crystal & space group & method & total magnetic moment per atom [μ_B/atom] \\
\hline
vacancy-ordered double perovskite Cl6K2Ti & - & r2SCAN+rVV10 & 0.00 \\
Cs4InKTe4 & I-4 & r2SCAN+rVV10 & 0.00 \\
Na2NiTiO4 & P2/m & r2SCAN & 0.00 \\
Na2Se & Pnma & r2SCAN+rVV10 & 0.00 \\